DFT results

According to r2SCAN meta-GGA, LaCeGeSi (Amm2) has a volume of 25.6 Å³ per atom.
According to r2SCAN meta-GGA, Ca3NF3 (Pm-3m) has a volume of 15.6 Å³ per atom.
At the r2SCAN meta-GGA level, RbK2CoH6 (Fm-3m) shows a volume of 14.3 Å³ per atom.
At the r2SCAN meta-GGA level, FeCuAl2 (Fm-3m) shows a volume of 12.6 Å³ per atom.
At the r2SCAN meta-GGA level, Ba2YTaO6 (Fm-3m) shows a volume of 15.1 Å³ per atom.
According to r2SCAN meta-GGA, PtGa2Al (Cmcm) has a volume of 16.4 Å³ per atom.
At the r2SCAN meta-GGA level, Ba2Ga3Ge (Fmmm) shows a volume of 28.3 Å³ per atom.
According to r2SCAN meta-GGA, Li2Ga3VO8 (P1) has a volume of 12.9 Å³ per atom.
At the r2SCAN meta-GGA level, YCu9In2 (R-3m) shows a volume of 14.5 Å³ per atom.
According to r2SCAN+rVV10, Fr2SiS4 (C2/m) has a volume of 32.3 Å³ per atom.
According to r2SCAN meta-GGA, Cs4CdZnSn2 (C2/m) has a volume of 45.5 Å³ per atom.
At the r2SCAN meta-GGA level, ScHfCoNi (F-43m) shows a volume of 15.8 Å³ per atom.
At the r2SCAN meta-GGA level, Ba2SnTaO6 (I4/m) shows a volume of 14.9 Å³ per atom.
According to r2SCAN meta-GGA, Li2Cu2PoO6 (C2/m) has a volume of 11.5 Å³ per atom.
At the r2SCAN meta-GGA level, Ba2PdGa3Al4 (P-4m2) shows a volume of 22.3 Å³ per atom.
According to r2SCAN meta-GGA, YAu3Al7 (R-3c) has a volume of 17.9 Å³ per atom.